DFT results

Sr₃Au₄Al₂ in C2/m, no. 12, (010)-oriented surface, film thickness 6.9 Å by PET-OMAD-S (machine-learned potential) → surface energy per unit area 0.8 J m⁻²
Cu₂CdSiS₃Se in Cm, no. 8, (010)-oriented surface, film thickness 7.7 Å by hybrid DFT (HSE06) → surface energy per unit area 0.5 J m⁻²
ordered Cd₀.₅Hg₀.₅S₀.₅Se₀.₅ in P3m1, no. 156, (11-20)-oriented surface, film thickness 8.5 Å by DFT (PBEsol) → surface energy per unit area 0.2 J m⁻²
Sc₂ZrN₃ in P-3m1, no. 164, (11-20)-oriented surface, film thickness 9.5 Å by hybrid DFT (HSE06) (remark: doubtful: it includes the strain energy of another functional's geometry) → surface energy per unit area 3.1 J m⁻²
Sc4PdGa3 in P4/mmm, (110) surface, 7.0 Å film by DFT (PBEsol) → surface energy per unit area 1.4 J m⁻²
Ca2NCl in P63/mmc, (11-20) surface, 9.0 Å film by r2SCAN+D3(BJ) (remark: doubtful: it includes the strain energy of another functional's geometry) → surface energy per unit area 1.2 J m⁻²
Cs2PbZn2S4 in C2/m, (010) surface, 6.1 Å film by hybrid DFT (HSE06) → surface energy per unit area 0.4 J m⁻²
gallium monophosphide (GaP) in P4₂/mnm, no. 136, (001)-oriented surface, film thickness 7.7 Å by hybrid DFT (HSE06) → surface energy per unit area 0.8 J m⁻²; vs measured: GaP (zinc-blende, F-43m): surface energy = 1.9 J/m² ((110) face)
PdNi₂Sn₄ in R-3m, no. 166, (10-11)-oriented surface, film thickness 10.6 Å by hybrid DFT (HSE06) (remark: doubtful: it includes the strain energy of another functional's geometry) → surface energy per unit area 1.0 J m⁻²
Zr₅AlPb₂ in I4/mcm, no. 140, (101)-oriented surface, film thickness 9.9 Å by r2SCAN+rVV10 (remark: doubtful: it includes the strain energy of another functional's geometry) → surface energy per unit area 1.8 J m⁻²
K2HgCl4 in C2/m, (001) surface, 6.9 Å film by SCAN+rVV10 (remark: doubtful: it includes the strain energy of another functional's geometry) → surface energy per unit area 0.2 J m⁻²
BSi₂As in I-42d, no. 122, (110)-oriented surface, film thickness 5.4 Å by LAK (remark: doubtful: it includes the strain energy of another functional's geometry) → surface energy per unit area 1.6 J m⁻²
V₅Mo₄Rh in P4/mmm, no. 123, (110)-oriented surface, film thickness 8.6 Å by DFT (r2SCAN) → surface energy per unit area 2.8 J m⁻²
PdNi₄Cu₄ in I4/mmm, no. 139, (001)-oriented surface, film thickness 5.3 Å by HSEsol (remark: doubtful: it includes the strain energy of another functional's geometry) → surface energy per unit area 1.5 J m⁻²
Hf2Rh2Au in P4/mbm, (100) surface, 3.7 Å film by PET-OMat-S (machine-learned potential) → surface energy per unit area 1.6 J m⁻²
ZrPd₅Ag₂ in I4/mmm, no. 139, (100)-oriented surface, film thickness 10.1 Å by DFT (r2SCAN) → surface energy per unit area 1.6 J m⁻²